First-principles data

* monoclinic Ca2Pd6Ga (C2/m): DFT (PBEsol) bulk modulus B0 115 GPa
* GaAlIn3BP6 (Cm): PET-MAD-S 1.6+D3(BJ) (machine-learned potential) bulk modulus B0 81 GPa
* CaThI6 (C2/m): rVV10 bulk modulus B0 17 GPa
* rhombohedral CaPd2NiGa4 (R-3m): DFT (PBEsol) bulk modulus B0 87 GPa
* orthorhombic ZnIn2SnN4 (Pmm2): DFT (PBEsol) bulk modulus B0 136 GPa
* hexagonal Ni6Zn2Ge (P-62m): DFT (PBEsol) bulk modulus B0 191 GPa
* CaMg2Au3 (P4/mmm): PET-OMat-S (machine-learned potential) bulk modulus B0 65 GPa
* orthorhombic LaAgZn2 (Pnma): DFT (PBEsol) bulk modulus B0 73 GPa
* monoclinic Rb2Na2Pb4Sb3As (Cm): r2SCAN meta-GGA bulk modulus B0 22 GPa
* orthorhombic Y3AsSb2 (Fmmm): DFT (PBEsol) bulk modulus B0 70 GPa
* stishovite (SiO2) (P4_2/mnm): DFT (PBEsol) bulk modulus B0 294 GPa [measured: bulk modulus 298 GPa (stishovite, isothermal, Birch-Murnaghan fit with K' = 0.7, static compression X-ray diffraction)]
* trigonal Cd2ZnS2Te (P3m1): PET-OMAD-S+D3(BJ) (machine-learned potential) bulk modulus B0 58 GPa
* orthorhombic Mn7As3P (Amm2): PET-OMat-S (machine-learned potential) bulk modulus B0 111 GPa
* La2IrPd (P21/m): PET-MAD-S 1.6 (machine-learned potential) bulk modulus B0 74 GPa
* tetragonal Hf4CoZn (P4/mmm): SevenNet-0 (machine-learned potential) bulk modulus B0 116 GPa
* orthorhombic Zr4Fe2As3 (Amm2): DFT (PBEsol) bulk modulus B0 153 GPa
* Cu2Ga4P2SeS3 (C2): DFT (PBEsol) bulk modulus B0 83 GPa
* orthorhombic MgCdSTe (Pmc2_1): DFT (PBEsol) bulk modulus B0 48 GPa
* monoclinic SnGeO3 (P2_1/c): rVV10 bulk modulus B0 22 GPa
* monoclinic Na4AlGa3P4H4 (Cm): PET-MAD-S 1.6+D3(BJ) (machine-learned potential) bulk modulus B0 43 GPa
* tetragonal Zr3Ti2Ag (P4/mmm): DFT (PBEsol) bulk modulus B0 108 GPa
* orthorhombic Zr3Mn3Ir3SiGe2 (Imm2): SevenNet-l3i5 (machine-learned potential) (remark: doubtful: it relaxed to a cell whose proportions differ from the given one's by over 8%) bulk modulus B0 142 GPa
* orthorhombic Ti6Nb3Fe2Co (Cmmm): DFT (PBEsol) bulk modulus B0 164 GPa
* Zn6SiGe2O12 (P1): rigid-ion Morse (force field) bulk modulus B0 129 GPa